First-principles data

ZnPd2La (space group P6_3/mmc, no. 194), (10-10)-oriented surface, 3.8 Å thick layer / DFT-PBEsol / DOS within ~0.2 eV of E_F 0.640 states/eV per atom
GaIn5Se6, sheet / PBE0@PBE (remark: doubtful) / E_vac − E_CBM 3.85 eV
Al4TeSSe2 (space group P3m1, no. 156) / MACE-MPA-0+D3(BJ) (machine-learned potential) / volume 25.2 Å³/atom
TiTaCN (space group R3m), neutral C interstitial, 28-atom cell, from the pure elements / DFT-PBEsol / energy of formation 4.91 eV
θ-CuAl2 (space group I4/mcm, no. 140), (100)-oriented surface, 6.1 Å thick layer / DFT-PBE / average nearest-neighbour interatomic distance 2.515 Å / extent of the slab's atomic coordinates along the surface normal 4.786 Å
rutile VO2 (space group P4_2/mnm, no. 136), (001)-oriented surface, 5.6 Å thick layer / DFT-PBEsol / work function φ 4.81 eV [observed: VO2 (P21/c): work function 4.81 eV]
WHfN2 (space group P-6m2, no. 187), (11-20)-oriented surface, 7.4 Å thick layer / SevenNet-l3i5 (machine-learned potential) / surface energy γ 1.38 J m⁻²
TaZr2C2N (space group I4/mmm, no. 139), Zr-site W (W_Zr), substituted fraction x = 1/10 / DFT-r2SCAN / a-axis lattice constant 3.237 Å / c lattice constant 13.69 Å / mean distance between the dopant and its 6 nearest neighbours 2.243 Å / ΔV_atom/V_atom -1.589 %